When Y2GeSnO7 in Cm (under biaxial strain of -2.25% in the (010) plane) is calculated with HSE06@PBE, the computed smallest direct gap is 5.158 eV.
We ran LDA on Ni3Ru3Sc2C2 in P-4m2 (under biaxial strain of +2% in the (001) plane) and found that its computed band gap is 0.00 eV.
We ran PBEsol on Ti3Zr3C2N4 in Cm and found that its volume is 10.9 Å³/atom.
We ran SevenNet-l3i5 (machine-learned potential) on W3ReO12 in P4/mmm and found that its shear modulus (Hill average) is 114.3 GPa, its Young's modulus (Hill average) is 293.2 GPa, its elastic constant C11 is 587.5 GPa, its elastic constant C12 is 42.25 GPa, its elastic constant C13 is 40.17 GPa and its elastic constant C33 is 603.9 GPa.
When InB2Sb3 in P3m1 (at p = 1.5 GPa) is calculated with PBE, the volume is 22.7 Å³/atom.
We ran PBEsol on AlSc5N6 in C2/m (under biaxial strain of -1% in the (001) plane) and found that its volume is 10.6 Å³/atom.
When LaNi2Ge2 in I4/mmm is calculated with MS2, the density of states within about 0.2 eV of the Fermi level is 0.750 states/eV per atom.
When alpha-trisilicon tetranitride in P31c (uniaxially strained by +2.4% along [0001], zero transverse strain) is calculated with PET-OMat-S+D3(BJ) (machine-learned potential), the energy relative to the unstrained cell is 8.041 meV/atom and the uniaxial stress, positive in tension is 10.00 GPa.
We ran PBE on PtPd2NiSi4 in Pm (at 3 GPa) and found that its volume is 14.3 Å³/atom.
When Si5C4Ge in P3m1 is calculated with rev-vdW-DF2, the density of states within about 0.2 eV of the Fermi level is 0.196 states/eV per atom.
When Ir3Pa in Pm-3m (+2.4% (001) biaxial strain, out-of-plane dimension fixed) is calculated with PBEsol, the lowest optical phonon at the zone centre (negative if imaginary) is 114.7 cm⁻¹.
When Nb2SrBa3O9 in P63/mmc (at p = 6 GPa) is calculated with revPBE, the mean electron effective mass is 1.39 m_e.
When ZrGeSi4N8 in Pm is calculated with PBE (remark: without LO-TO splitting), the highest zone-center phonon frequency is 1039 cm-1.
We ran PET-OMat-S (machine-learned potential) on IrCoRu in I4mm (remark: without LO-TO splitting) and found that its highest zone-center phonon frequency is 251 cm-1.
We ran PBEsol on PbHfO3 in P4mm and found that its formation energy is -2.65 eV/atom.
When ordered Ta0.5Nb0.5P in Imm2 (uniaxially strained by +1% along [100], zero transverse strain) is calculated with PBEsol (remark: doubtful: the k-mesh, or the interpolation on it, may be too coarse), the lowest optical phonon at the zone centre (negative if imaginary) is 159.1 cm⁻¹.
When Co3IrGeSi3 in R3 is calculated with PET-OMat-S (machine-learned potential), the formation energy is -0.48 eV/atom.
We ran vdW-DF-cx on Co2RhMo in P3m1 and found that its density of states within about 0.2 eV of the Fermi level is 1.135 states/eV per atom, its mean Fermi velocity is 3.183 10⁵ m/s, its spin polarisation near the Fermi level is -18.90 % and its largest spin moment on one atom is 1.552 μB.
We ran PBE on Nb2TaCN2 in Immm (under biaxial strain of +1.5% in the (001) plane) and found that its volume is 11.1 Å³/atom.
We ran WC on BiFe2KAs in I4mm and found that its volume is 21.3 Å³/atom.
When wurtzite lithium fluoride (under biaxial strain of -1% in the (0001) plane) is calculated with PBE0@PBE, the computed smallest direct gap is 10.73 eV. In the lab, unstrained LiF (Fm-3m) shows a band gap of 14.2 eV.
When InCa3 in Fm-3m (under biaxial strain of +1.5% in the (111) plane) is calculated with CHGNet 0.3.0 (machine-learned potential), the lowest optical phonon at the zone centre (negative if imaginary) is 62.04 cm⁻¹.
When ordered W0.25Mo0.75N in P-6m2 is calculated with LDA, the density of states within about 0.4 eV of the Fermi level is 0.390 states/eV per atom.
When Al4TeSe2S in P3m1 (under biaxial strain of -1.5% in the (0001) plane) is calculated with LDA, the computed band gap is 0.47 eV.